As measured, ZrN (Fm-3m) has a density of 7.32 g/cm³ (theoretical density). As measured, ZrN (NaCl type, Fm-3m) has a cohesive energy of 7.25 eV per atom. r2SCAN+rVV10 gives ZrN (space group P63/mmc) a density of 7.29 g cm⁻³, an energy relative to the most stable decomposition products of 58 meV/atom, a cohesive energy per atom of 7.37 eV/atom and a total DOS at the Fermi energy of 0.25 per eV per atom.
DFT (r2SCAN) predicts that GaHgAgTe3 (space group Cm) has a calculated energy gap of 0.00 eV.